First-principles data

Q: What does rev-vdW-DF2//r2SCAN+rVV10 give for the reaction C2H2(g) → C2H2* (addition to dangling bonds; one C atom bonds to each site) at an atom of a step's edge and the lower terrace's nearest (bare Si and bare C) on stepped 4H-SiC(000-1) surface with bilayer steps, H-terminated except at the reaction site (2.62 nm² slab cell) (remark: not checked against measurements)?
A: The reaction energy with the separated reactants as the zero of energy, to the product is -4.70 eV.

Q: What does RPBE give for substitutional Cu on Si sites at the (114)[1-10] symmetric tilt grain boundary of C11b-WSi2 (0.82 nm² per solute atom) (remark: not checked against measurements)?
A: The ΔW_sep per solute atom (Rice-Wang), solute at the most stable site of either fracture surface, negative for embrittlement is 0.61 eV.

Q: What does DFT (r2SCAN) give for an extra Au atom in amorphous WN (relaxed from the largest voids, mean over sites) (remark: a learned potential made the glass)?
A: The Q_B(Au), relaxed site is -0.42 e, the Bader volume of Au at its equilibrium site is 19.9 Å3, the magnetic moment of Au at rest is 0.0 μB and the nearest-neighbor distance of Au in the relaxed structure is 2.29 Å.

Q: What does hybrid DFT (HSE06) give for a C vacancy near the interface of SiO2 on 4H-SiC(1-100) (at a depth of 5.6 Å in the 4H-SiC from interface 1, site bound to 4 Si) (remark: one site in one model)?
A: The total spin magnetisation in charge state +2 is 0.00 μB and the minimum Si–Si distance across the vacancy (q = +2) is 3.15 Å.

Task: estimate the harmonic transition-state theory on RPBE//rev-vdW-DF2 result for the reaction PhEt* → cyclo[C(CHCH3)CHCHCHCHCH]* + H* on Mo(110) (PhEt: ethylbenzene).
Answer: log10(k_f/s⁻¹) at 200 °C 9.7, log10(k_f/s⁻¹) at 300 °C 10.3, log10(k_f/s⁻¹) at 400 °C 10.6, 300 °C reverse rate constant per site at unit coverages, log10(k/s⁻¹) 7.3 and log₁₀ of the surface reaction probability per collision from the gas phase at 300 °C -0.7

Task: estimate the r2SCAN+rVV10 result for a C atom (bonded to 3 F and C; one of 2 alike) of intact adsorbed hexafluoroacetylacetone (enol) on bare monoclinic-phase ZrO2 (-111) substrate (surface coverage 0.75 nm⁻²) (remark: at best metastable, as a reacted form is lower).
Answer: shortest C–F bond length 1.33 Å, C-F bond length (max) 1.34 Å, carbon–carbon bond length 1.55 Å and Δz above the uppermost heavy atom of the adsorbate-free surface 2.2 Å

Q: What does HSE06 (partly with r2SCAN force constants) + T-matrix and Boltzmann transport give for substitutional gold in carbon in Fd-3m, no. 227 (1 × 10^20 defects per cm^3, each with charge -1 and 2 unpaired electrons, no phonon scattering by free carriers) (remark: the same calculation in r2SCAN missed its lab check on dopants that give free carriers; leaves out scattering by the defect's spin or reorientation; rough, as its spin state depends on the k-points)?
A: The κ_L (300 K, boundary MFP 20 nm) is 59.8 W/m-K, the κ_L (300 K, boundary MFP 100 nm) is 146 W/m-K and the κ_L (300 K, boundary MFP 1000 nm) is 233 W/m-K.

Task: estimate the r2SCAN+rVV10//rev-vdW-DF2 result for the reaction CHNCH* → HCN* + CH* on Al/Ir-terminated IrAl(110) (remark: not checked against measurements).
Answer: reaction energy for separately adsorbed reactants and products 0.26 eV

Task: estimate the PBE0-D3(BJ) result for the gas-phase reaction Cu(OiPr) → Cu + OiPr.
Answer: reactant Cu-O distance to the leaving group 1.774 Å, total Wiberg-Mayer bond index to the leaving ligand 0.68, relaxed force constant of the dissociating bond 278 N/m, total Bader charge of the departing ligand in the reactant complex -0.55 e and non-ZPE-corrected dissociation energy to fragments in their unrelaxed geometries 244 kJ mol⁻¹

Task: estimate the HSE06-D3(BJ)//r2SCAN+rVV10 result for gaseous AlF(C2H5)2 (remark: only r2SCAN+rVV10 has a lab check's verdict).
Answer: dimerization energy per dimer, negative if bound -1.92 eV

Q: What does rev-vdW-DF2//r2SCAN+rVV10 give for the etch step (*Si)SiCl3 → *SiCl + SiCl2(g) (SiCl2 leaving; once the site has reacted with 2 HCl) on Si(111) with every top Si atom bearing a single H (lateral cell area of 1.15 nm²) (remark: r2SCAN+rVV10 missed its lab check on barriers)?
A: The max_(i<j) (E_j − E_i) along the reaction path, including desorption is 1.59 eV.

Task: estimate the ωB97X-D3(BJ) result for gaseous SeCl(NHMe) (name: chloro(methylamido)selenium).
Answer: E_ZPE 1.542 eV, min. harmonic vib. freq. 113 cm^-1 and highest normal-mode frequency (harmonic) 3602 cm^-1